Computed values

* NaCuSe in P4/nmm, (100) surface, 6.0 Å film: revPBE (remark: doubtful: it includes the strain energy of another functional's geometry) E$_{surf}$ 0.25 J/m2
* K$_2$PtH$_4$ (100) in I4/mmm, No. 139, 8.5 Å film: GGA-PBEsol E$_{surf}$ 0.26 J/m2
* MoGeSi in I4mm, (110) surface, 6.9 Å film: PET-OMAD-S (machine-learned potential) E$_{surf}$ 1.92 J/m2
* MgCd$_2$C$_3$N$_6$ (010) in C2/m, No. 12, 15.5 Å film: r²SCAN+rVV10 (remark: doubtful: it includes the strain energy of another functional's geometry) E$_{surf}$ 0.77 J/m2
* Rb$_3$Bi (0001) in P6$_3$/mmc, No. 194, 11.6 Å film: WC E$_{surf}$ 0.23 J/m2
* ZrTiO4 in I-4m2, (100) surface, 5.8 Å film: SevenNet-0 (machine-learned potential) E$_{surf}$ 0.60 J/m2
* LaRhGe$_3$ (100) in I4mm, No. 107, 6.6 Å film: MS2 (remark: doubtful: it includes the strain energy of another functional's geometry) E$_{surf}$ 1.17 J/m2
* AlGaO$_3$ (11-20) in R3c, No. 161, 9.7 Å film: DFT-LDA E$_{surf}$ 2.06 J/m2
* tetragonal SiS$_2$ (110) in I-42d, No. 122, 7.6 Å film: GGA-PBE E$_{surf}$ 0.56 J/m2
* CoZnOS (11-20) in P3m1, No. 156, 3.4 Å film: GGA-PBEsol E$_{surf}$ 0.28 J/m2
* MgAl (10-10) in R-3m, No. 166, 7.0 Å film: MEAM (force field) E$_{surf}$ 0.66 J/m2
* BaSnS2 in P21/c, (010) surface, 6.0 Å film: PBE+D3 E$_{surf}$ 0.36 J/m2
* WMoO$_5$ (010) in Amm2, No. 38, 5.6 Å film: r²SCAN (remark: doubtful: it includes the strain energy of another functional's geometry) E$_{surf}$ 0.83 J/m2
* TiMoN$_2$ (11-20) in P-6m2, No. 187, 8.7 Å film: GGA-PBEsol (remark: doubtful: it includes the strain energy of another functional's geometry) E$_{surf}$ 2.35 J/m2
* Ir$_3$Rh (100) in I4/mmm, No. 139, 7.6 Å film: PET-MAD-S 1.6 (machine-learned potential) E$_{surf}$ 2.94 J/m2
* Ta2O5 in Pmmn, (010) surface, 6.6 Å film: r²SCAN (remark: doubtful: it includes the strain energy of another functional's geometry) E$_{surf}$ 0.87 J/m2
* Ca$_2$PI (11-20) in R-3m, No. 166, 8.6 Å film: DFT-LDA (remark: doubtful: it includes the strain energy of another functional's geometry) E$_{surf}$ 0.80 J/m2
* InAlAsSb (11-20) in P3m1, No. 156, 6.4 Å film: SevenNet-0 (machine-learned potential) E$_{surf}$ 0.29 J/m2
* Ga2NP in R3m, (11-20) surface, 7.0 Å film: PBE+D3(BJ) (remark: doubtful: it includes the strain energy of another functional's geometry) E$_{surf}$ 0.74 J/m2
* NiRu in P4/mmm, (110) surface, 9.0 Å film: vdW-DF-cx (remark: doubtful: it includes the strain energy of another functional's geometry) E$_{surf}$ 3.11 J/m2
* MoFe$_2$B$_4$ (001) in Immm, No. 71, 6.2 Å film: GGA-PBEsol E$_{surf}$ 2.80 J/m2
* AlB$_2$N$_3$ (11-20) in P3m1, No. 156, 4.1 Å film: GGA-PBEsol E$_{surf}$ 1.91 J/m2
* MnFe$_2$Co (110) in P4mm, No. 99, 7.9 Å film: MEAM (force field) E$_{surf}$ 1.97 J/m2
* akimotoite (MgSiO3) in R-3, (0001) surface, 9.1 Å film: r²SCAN+rVV10 (remark: doubtful: it includes the strain energy of another functional's geometry) E$_{surf}$ 1.35 J/m2
* rock-salt ZnO (001), 10.8 Å film: PET-OMAD-S (machine-learned potential) E$_{surf}$ 0.69 J/m2
* SnGe$_4$STe$_4$ (010) in Cm, No. 8, 8.4 Å film: PET-OMat-S (machine-learned potential) E$_{surf}$ 0.20 J/m2
* ScHf$_5$ (10-10) in P-62m, No. 189, 4.8 Å film: r²SCAN (remark: doubtful: it includes the strain energy of another functional's geometry) E$_{surf}$ 2.07 J/m2
* Al$_2$AsBi (11-20) in R3m, No. 160, 8.6 Å film: PET-OMat-S (machine-learned potential) E$_{surf}$ 0.39 J/m2
* PbSn$_4$Te$_5$ (110) in I4/mmm, No. 139, 6.4 Å film: GGA-PBEsol (remark: doubtful: it includes the strain energy of another functional's geometry) E$_{surf}$ 0.16 J/m2
* chalcopyrite BeSiN$_2$ (110) in I-42d, No. 122, 5.8 Å film: GGA-PBE E$_{surf}$ 2.35 J/m2
* BiSbSe$_3$ (100) in Pnma, No. 62, 11.6 Å film: SevenNet-l3i5+D3(BJ) (machine-learned potential) E$_{surf}$ 0.27 J/m2
* Mn$_3$Al (110) in Fm-3m, No. 225, 6.1 Å film: GGA-PBE (remark: not the ground state; doubtful: the reference from which the result counts may be unsound) E$_{surf}$ 1.84 J/m2